Calculated properties

When Mg6GeO8 (No. 225) (-0.8% biaxial strain parallel to (001)) is calculated with PBEsol, the V/N is 9.8 Å^3/atom.

We ran MACE-MPA-0 (machine-learned potential) on Mn5Pt (Cmmm) and found that its V/N is 12.6 Å^3/atom.

We ran r2SCAN on W4C3 (No. 166) (with the lattice vectors of V4C3) and found that its calculated band-gap energy is 0.00 eV.

When Mn2V3Pt2Ni3 (No. 123) is calculated with PET-OMat-S (machine-learned potential), the V/N is 12.9 Å^3/atom.

We ran HSE06 on Lu2ScAlO6 (No. 12) and found that its effective mass of electrons is 0.54 mₑ.

When LaLu2Ni4Zn2 (No. 12) is calculated with r2SCAN, the density is 9.006 g/cm^3, the average nearest-neighbor distance ⟨dNN⟩ is 2.534 Å, the cell parameter a is 9.616 Å, the b-axis length is 4.108 Å, the lattice parameter c is 8.036 Å and the angle β between the conventional lattice vectors a and c is 97.02 deg.

When TaIr3Al2 (No. 123) is calculated with SG4, the V/N is 14.1 Å^3/atom.

We ran GW (G0W0@r2SCAN) on Li2Ba7Pb2P12O40 (No. 2) and found that its calculated minimum direct energy gap is 6.953 eV.